Computed values

Within GGA-PBE, In5AlSbPAs4 (space group Pm, no. 6) is found to have an average distance from the Al site to its 4 nearest neighbors of 2.520 Å. cubic CaRuO3 (space group Pm-3m) was studied in r²SCAN (remark: doubtful), where its largest atomic spin magnetic moment equals 1.146 Bohr magnetons.